Calculated properties

formula; system; functional; remark; result
isolated Ne⁰–Ag⁰ atom pair; lowest electronic state found, relative to the separate atoms; scalar-relativistic LDA; not checked against measurements; "E_int at R = 0.2 Å 8708.0 eV; E_int at R = 0.25 Å 5355.0 eV; E_int at R = 0.3 Å 3497.8 eV; E_int at R = 0.35 Å 2414.7 eV; E_int at R = 0.4 Å 1736.8 eV; E_int at R = 0.45 Å 1265.8 eV"
planar-constrained hexagonal h-Al0.75Sc0.25N with 50% of the cations replaced by Ga; stress-free, one quasi-random Ga24Sc12Al12N48 cell; DFT-LDA; the same calculation in HSE06 missed its lab check; computed band-gap energy (counting any defect levels) 2.09 eV
amorphous In-Ga-Zn-O (In:Ga:Zn = 5:1:6); "O atom (bonded to 1 Ga and 2 Zn; 3.29 Å from the defect) at interstitial H (charge +1; as a hydroxyl; nearest metals Zn at 2.4 Å, Zn at 2.5 Å, In at 2.5 Å, Zn at 2.5 Å and Ga at 2.6 Å)"; r²SCAN; "such values missed their lab check; a learned potential made the glass"; "electric quadrupole coupling constant C_Q of the O-17 nucleus 3.68 MHz; electric-field-gradient (EFG) asymmetry η 0.60"
Mo(110) with half a monolayer of O adsorbed at three-fold hollows in a (2×1) pattern; "surface Mo atom (bonded to 2 O and 10 Mo, and to N of the adsorbate; 1.0 Å below the adsorbate-free surface's top heavy atom) beside intact adsorbed N2O, coverage 0.89 per nm²"; r2SCAN on r2SCAN+rVV10 geometries; at best metastable, as a reacted form is lower; "ground-state Bader charge of Mo 0.91 e; atoms-in-molecules (AIM) charge on Mo with the core vacancy present and its charge counted 0.44 e"
bare Cu(111); "reaction Ru(tmm)(CO)3 → Ru(tmm)(CO)2* + CO* (Ru(tmm)(CO)3 = tricarbonyl(trimethylenemethane)ruthenium) at a full inhibitor layer of aniline (bound by aniline → C6H6N* + ½ H2; 5.4 per nm²), less one molecule per cell,, 1.48 nm² cell, gas at 10 Pa"; transition-state theory on rev-vdW-DF2//r2SCAN+rVV10; "not checked against measurements; a surface atom is drawn up, over an unknown barrier; from a constrained structure, not a true saddle; with estimated vibrations"; log k (base 10, k in s⁻¹) for the surface reaction from the adsorbed state at 250 °C -16.8
Ta(NH2)Cl5* dissociation to Ta(NH)Cl5* + H* over ε-TaN(10-11) with N termination; -; rev-vdW-DF2; this method puts whole depositions too far uphill; energy of reaction with all species adsorbed separately -1.96 eV
gas-phase dissociation Nb(O)Me → NbO + CH3; -; ωB97M-V//ωB97X-D3(BJ); not checked against measurements; bond dissociation energy at 0 K 2.62 eV
substitutional H at the Ru site 1.3 Å below the Al-terminated RuAl(100) surface; H sits at the side of the vacancy, whose formation is included; BEEF-vdW on rescaled rev-vdW-DF2 geometries; the same calculation in rev-vdW-DF2 missed its lab check on pure metals; "substitution energy (H taken from gaseous ½ H2, Ru returned to solid Ru) 1.71 eV; segregation energy E_seg with respect to the same type of site at a depth of 4.3 Å (negative if this site is favoured) -0.01 eV"